BaIn₂O₄ [P2₁/c]
functional: r2SCAN+SOC
Seebeck coefficient S of the undoped material in its most conductive direction at 900 K: -588 uV/K
intrinsic Seebeck coefficient along the second most conductive axis at 900 K: -1052 uV/K
undoped Seebeck coefficient along the third-best conducting direction at 900 K: -1056 uV/K

CaBi₂ [Cmcm]
functional: r2SCAN+SOC
remark: The undoped crystal's own electrons and holes change the coefficient by 10 μV/K or more up to 10²¹ per cm³ at 300 K, up to 10²¹ at 600 K and up to 10²¹ at 900 K, and the second set's often at heavier doping and lower temperature too. Those values, of which some even have their sign reversed, hang on the overlap, and on giving electrons and holes the same relaxation time. r2SCAN can close a real gap
intrinsic S_bb(300 K): 13 uV/K

DyCuW₂O₈ [P1̄]
functional: r2SCAN+SOC
remark: The undoped crystal's own electrons and holes change the coefficient by 10 μV/K or more up to 10¹⁸ per cm³ at 900 K, and the second set's often at heavier doping and lower temperature too. Those values hang on the gap, and on giving electrons and holes the same relaxation time. r2SCAN usually makes a gap too narrow. In the DFT code and without spin-orbit coupling, HSE06 gives these bands a gap of 2.37 eV
undoped Seebeck coefficient along the third-best conducting direction at 600 K: 12 uV/K

wurtzite GeSi [P63mc]
functional: r2SCAN+SOC
remark: The undoped crystal's own electrons and holes change the coefficient by 10 μV/K or more up to 10¹⁸ per cm³ at 600 K and up to 10¹⁹ at 900 K, and the second set's often at heavier doping and lower temperature too. Those values, of which some even have their sign reversed, hang on the gap, and on giving electrons and holes the same relaxation time. r2SCAN usually makes a gap too narrow. HSE06 gives these bands a gap of 0.91 eV
undoped a-axis Seebeck coefficient at 300 K: -242 uV/K
c-axis Seebeck coefficient α_c (undoped, T = 300 K): -263 uV/K

BiAsTe₃ [P2₁/m]
functional: r2SCAN+SOC
remark: The undoped crystal's own electrons and holes change the coefficient by 10 μV/K or more up to 10¹⁸ per cm³ at 300 K, up to 10²⁰ at 600 K and up to 10²⁰ at 900 K, and the second set's often at heavier doping and lower temperature too. Those values, of which some even have their sign reversed, hang on the gap, and on giving electrons and holes the same relaxation time. r2SCAN usually makes a gap too narrow. HSE06 gives these bands a gap of 0.40 eV
undoped Seebeck coefficient along the third-best conducting direction at 600 K: -22 uV/K
undoped Seebeck coefficient along the third-best conducting direction at 900 K: 25 uV/K

lanthanum copper oxysulfide [P4/nmm]
functional: r2SCAN+SOC
undoped a-axis Seebeck coefficient at 900 K: -472 uV/K
c-axis Seebeck coefficient α_c (undoped, T = 900 K): -308 uV/K

Ba₄BiPO [I4mm]
functional: HSE06+SOC
undoped a-axis Seebeck coefficient at 300 K: -10 uV/K
c-axis Seebeck coefficient α_c (undoped, T = 300 K): -392 uV/K

AlTi4N3 [P63/mmc]
functional: r2SCAN+SOC
remark: The undoped crystal's own electrons and holes change the coefficient by 10 μV/K or more up to 10²¹ per cm³ at 300 K, up to 10²¹ at 600 K and up to 10²¹ at 900 K, and the second set's often at heavier doping and lower temperature too. Those values, of which some even have their sign reversed, hang on the overlap, and on giving electrons and holes the same relaxation time. r2SCAN can close a real gap. HSE06 gives these bands no gap
thermopower S (undoped, T = 300 K): -8 uV/K

Ca₃GeO [Pnma]
functional: r2SCAN+SOC
remark: The undoped crystal's own electrons and holes change the coefficient by 10 μV/K or more up to 10¹⁸ per cm³ at 600 K and up to 10¹⁹ at 900 K, and the second set's often at heavier doping and lower temperature too. Those values hang on the gap, and on giving electrons and holes the same relaxation time. r2SCAN usually makes a gap too narrow. HSE06 gives these bands a gap of 0.65 eV
undoped a-axis Seebeck coefficient at 600 K: 8 uV/K

rhombohedral antimony selenide
functional: r2SCAN+SOC
remark: The undoped crystal's own electrons and holes change the coefficient by 10 μV/K or more up to 10¹⁸ per cm³ at 300 K, up to 10¹⁹ at 600 K and up to 10²⁰ at 900 K, and the second set's often at heavier doping and lower temperature too. Those values hang on the gap, and on giving electrons and holes the same relaxation time. r2SCAN usually makes a gap too narrow. HSE06 gives these bands a gap of 0.19 eV
undoped a-axis Seebeck coefficient at 600 K: -32 uV/K
undoped a-axis Seebeck coefficient at 900 K: -15 uV/K

NaCuZrS₃ [Cmcm]
functional: HSE06+SOC
undoped a-axis Seebeck coefficient at 600 K: -69 uV/K
intrinsic S_bb(600 K): -1138 uV/K
c-axis Seebeck coefficient α_c (undoped, T = 600 K): 1045 uV/K

SrYCuTe3 [Cmcm]
functional: HSE06+SOC
thermopower S (undoped, T = 600 K): 11 uV/K
thermopower S (undoped, T = 900 K): -15 uV/K

CuNb₁₃O₃₃ [C2/m]
functional: HSE06+SOC
thermopower S (undoped, T = 900 K): -765 uV/K

lithium uranate [Pnma]
functional: r2SCAN+SOC
undoped a-axis Seebeck coefficient at 900 K: 1206 uV/K
intrinsic S_bb(900 K): 1024 uV/K
c-axis Seebeck coefficient α_c (undoped, T = 900 K): 856 uV/K

Sr₃Ag₂Sc₂O₅S₂ [I4/mmm]
functional: r2SCAN+SOC
thermopower S (undoped, T = 900 K): -450 uV/K

MoTe₄Br [P1̄]
functional: HSE06+SOC
undoped Seebeck coefficient along the third-best conducting direction at 600 K: 19 uV/K

RbNdTe₂ [R3̄m]
functional: r2SCAN+SOC
thermopower S (undoped, T = 600 K): -43 uV/K

Ba₈Bi₄OF₂ [I4/mmm]
functional: r2SCAN+SOC
remark: The undoped crystal's own electrons and holes change the coefficient by 10 μV/K or more up to 10¹⁹ per cm³ at 300 K, up to 10¹⁹ at 600 K and up to 10²⁰ at 900 K, and the second set's often at heavier doping and lower temperature too. Those values hang on the gap, and on giving electrons and holes the same relaxation time. r2SCAN usually makes a gap too narrow. HSE06 gives these bands a gap of 0.38 eV
c-axis Seebeck coefficient α_c (undoped, T = 300 K): 169 uV/K
c-axis Seebeck coefficient α_c (undoped, T = 600 K): 138 uV/K
c-axis Seebeck coefficient α_c (undoped, T = 900 K): 134 uV/K

Ag4Bi2O5 [Pnna]
functional: r2SCAN+SOC
intrinsic S_bb(900 K): -789 uV/K
c-axis Seebeck coefficient α_c (undoped, T = 900 K): -544 uV/K

Ba₂LaSnS₅ [Cmc2₁]
functional: HSE06+SOC
undoped a-axis Seebeck coefficient at 300 K: 1 uV/K
undoped a-axis Seebeck coefficient at 600 K: 3 uV/K
undoped a-axis Seebeck coefficient at 900 K: 4 uV/K

BaSrMgAsP [Cmc2₁]
functional: r2SCAN+SOC
c-axis Seebeck coefficient α_c (undoped, T = 600 K): -20 uV/K

orthorhombic ruthenium sesquisilicide
functional: r2SCAN+SOC
remark: The undoped crystal's own electrons and holes change the coefficient by 10 μV/K or more up to 10¹⁸ per cm³ at 900 K, and the second set's often at heavier doping and lower temperature too. Those values hang on the gap, and on giving electrons and holes the same relaxation time. HSE06 gives these bands a gap of 1.08 eV
undoped a-axis Seebeck coefficient at 300 K: 876 uV/K
intrinsic S_bb(300 K): 1020 uV/K

La₄As₂O₄S₅ [P1]
functional: r2SCAN+SOC
Seebeck coefficient S of the undoped material in its most conductive direction at 900 K: -26 uV/K
intrinsic Seebeck coefficient along the second most conductive axis at 900 K: -680 uV/K
undoped Seebeck coefficient along the third-best conducting direction at 900 K: -258 uV/K

AsTeSe₃ [P2₁/m]
functional: r2SCAN+SOC
remark: The undoped crystal's own electrons and holes change the coefficient by 10 μV/K or more up to 10²¹ per cm³ at 300 K, up to 10²¹ at 600 K and up to 10²¹ at 900 K, and the second set's often at heavier doping and lower temperature too. Those values hang on the overlap, and on giving electrons and holes the same relaxation time. r2SCAN can close a real gap. HSE06 gives these bands no gap
thermopower S (undoped, T = 300 K): 2 uV/K
thermopower S (undoped, T = 600 K): 2 uV/K